First-principles data

[LAK on r²SCAN geometries] InGaZnO4 (amorphous, low density, 5.24 g/cm³), O atom (bonded to 3 Ga; 3.61 Å from the defect) at interstitial H (charge -1; as a hydroxyl; nearest metals In at 2.6 Å, In at 2.6 Å, Ga at 2.7 Å, Ga at 2.8 Å and In at 2.8 Å) (remark: such values missed their lab check; a learned potential made the glass; metals trap two of the electrons, and in HSE06 such forms are almost never as stable as charge +1): ¹⁷O quadrupolar coupling constant C_Q = 4.24 MHz